DFT results

[DFT-HSE06] strontium metavanadate (SrV₂O₆) [C2/c, #15], (100) surface, a half layer of O termination above O, V, a half layer of O and Sr, from the bulk band edges: electron affinity = 4.76 eV
[DFT-r2SCAN] (100) Na₂KBN₂ surface [I4/mmm, #139], Na2KBN2 termination above Na2KBN2, from the bulk band edges: electron affinity = -0.07 eV
[DFT-r2SCAN] CuMgZnF6 [P42nm], (101) surface, ending in F over Cu, F and F, from the bulk band edges: electron affinity = 5.46 eV
[r2SCAN+U] (011) TaMnO₄ surface [P2/c, #13], O termination above Mn, from the bulk band edges: electron affinity = 5.07 eV
[DFT-HSE06] (0001) LiNbO3-type zinc metastannate surface [R3c, #161], a half layer of Sn termination above 3 O, from the bulk band edges: electron affinity = 5.36 eV
[DFT-HSE06] (110) Al₂SbP surface [I4̄2d, #122], Al termination above SbP, from the bulk band edges: electron affinity = 3.79 eV
[DFT-r2SCAN] LiAlCl4 [P21/c], (010) surface, ending in Li over Cl, from the bulk band edges: electron affinity = 1.92 eV
[DFT-HSE06] 9R-BaMnO3 [R-3m], (01-12) surface, ending in half a plane of O over Ba, from the bulk band edges: electron affinity = 2.21 eV